DFT results

Compound & System & Theory & Remark & Thermodynamic transition level ε(+1/-1) relative to the valence band maximum of amorphous In3GaZn2O8 [eV] \\
\hline
interstitial H near the interface of amorphous HfO2 on amorphous In3GaZn2O8 & 3.6 Å into the amorphous In3GaZn2O8 from interface 2, bonded to 1 O at charge +1, bonded to 1 Ga + 1 In at charge -1 & HISS & one site in one model; one charge is only metastable; the glass itself may hold the carrier; its depth differs with its charge; the same calculation in HSE06 missed its lab check & 3.91 \\